First-principles data

Q: What does r2SCAN+rVV10 with HSE06 band edges give for the MgBr2(0001) [P-3m1]/SnO2(110) [P42/mnm] heterointerface, coincidence cell 2?
A: The valence band offset (MgBr2 relative to SnO2) is 1.11 eV and the conduction band offset (MgBr2 relative to SnO2) is 3.72 eV.